DFT results

PBE0@PBE gives a two-dimensional crystal of InGaS2 (remark: doubtful) a valence band maximum below the vacuum level of 7.07 eV. PBE0@PBE gives a sheet of PtTe2 (+1.5% uniaxial strain along a shortest lattice vector) a valence band maximum below the vacuum level of 5.34 eV. DFT (LDA) gives a two-dimensional crystal of BiInSe3 (uniaxially strained in-plane by +3.6%, normal to a shortest lattice vector) a valence band maximum below the vacuum level of 6.08 eV. DFT-PBE predicts that a two-dimensional crystal of Hf2TiSnS8 (biaxial in-plane strain ε = +3.2%) has a valence band maximum below the vacuum level of 6.52 eV.